PBEsol run on interstitial B at the tetragonal MoSi2(110)/N-terminated TiN(111) interface, one solute atom per 0.71 nm², matched at 4:9 surface cells, rotated by 0.1°, TiN strained by 0.9% and 0.6% (remark: the same calculation in r2SCAN missed its lab check; an idealized interface, with no sites tried inside the TiN; the fracture surfaces are metastable) finished: Rice-Wang change in the work of separation per solute atom (negative if embrittling) (solute on the TiN fracture surface) = -1.44 eV
r2SCAN run on cubic RuAl [Pm-3m, cubic], free-standing (100) nanofilm (thickness 0.45 nm), 3 atomic layers, both faces Al-terminated, 300 K, current along [011] (remark: not checked against measurements; magnetic here, unlike the bulk, perhaps spuriously) finished: ballistic conductance per width (Fermi level shifted by -0.2 eV) = 2.44 G₀/nm, ballistic conductance per width (Fermi level shifted by -0.1 eV) = 2.92 G₀/nm, ballistic conductance per width (Fermi level shifted by +0.1 eV) = 3.22 G₀/nm, ballistic conductance per width (Fermi level shifted by +0.2 eV) = 3.37 G₀/nm
r2SCAN+rVV10//rev-vdW-DF2 run on surface-bound Al(CH3) on the (211) facet of iridium, 1.09 nm² cell (remark: not checked against measurements; a forced packing, past saturation) finished: mean formation energy per adsorbate (11.9 per nm², against Al(s), CH4(g) and H2(g)) = -1.28 eV, mean formation energy per adsorbate (12.8 per nm², against Al(s), CH4(g) and H2(g)) = -1.05 eV
RPBE run on Cu3Au-type TiIr3 (remark: not checked against measurements) finished: electron-phonon coupling constant λ = 0.427, transport electron-phonon coupling constant λ_tr = 0.450, logarithmic average phonon energy ω_log = 16.2 meV